First-principles data

compound  case  functional  remark  core-level In 3d binding-energy shift (relative to its element's mean in the defect-free film) [eV]
amorphous-phase InGaZnO4  In atom (with a share of the trapped electrons; neighbours O at 2.19, 2.23, 2.35 and 2.36 Å; nearest metal Zn at 2.69 Å; 3.23 Å from the defect) at interstitial H (charge -1; as a hydroxyl; nearest metals Ga at 2.5 Å, In at 2.6 Å, Zn at 2.8 Å, Zn at 2.9 Å and In at 3.1 Å)  r2SCAN ΔSCF  not checked against measurements; a learned potential made the glass; it may ionize in a larger cell; metals trap two of the electrons, and in HSE06 such forms are almost never as stable as charge +1; without the cell's charged background, about 0.2 eV higher per unit of positive charge  -0.54